Compound  Case  Method  Remark  Result
the reaction N2H4* → NH2NH* + H* on Rh(211) precovered with 2.8 CH2CHCH2 per nm²  1.07 nm² cell  r2SCAN+rVV10//rev-vdW-DF2  the same calculation in rev-vdW-DF2 missed its lab check on clean surfaces' barriers; the slab's lower magnetic state isn't used  activation energy (Ea) relative to the adsorbed reactant state 0.78 eV; transition-state energy relative to that on the clean surface, both referenced to the gas phase 0.47 eV
breakdown of SiH(CH₃)₃* into SiH(CH₃)₂* and CH₃* on an Ru(0001) surface carrying a preadsorbed Cl layer of 5.9 atoms per nm²  periodic surface cell of 1.02 square nanometres  r2SCAN+rVV10//rev-vdW-DF2  the same calculation in rev-vdW-DF2 missed its lab check on clean surfaces' barriers; the barrier may be too high, as the path starts above the reactants' lowest state; only an estimate, as no saddle converged  activation energy (Ea) relative to the adsorbed reactant state 0.59 eV